TASK run on V_O with 2 N substituting for 2 adjacent O, near the amorphous La2O3/amorphous SiO2 interface, depth in a-La2O3 = 0.5 Å, relative to interface 1 (remark: one site in one model; the same calculation in HSE06 missed its lab check) finished: (0/-1) charge transition level above the VBM of amorphous La2O3 = 3.30 eV, (-1/-2) charge transition level above the VBM of amorphous La2O3 = 3.54 eV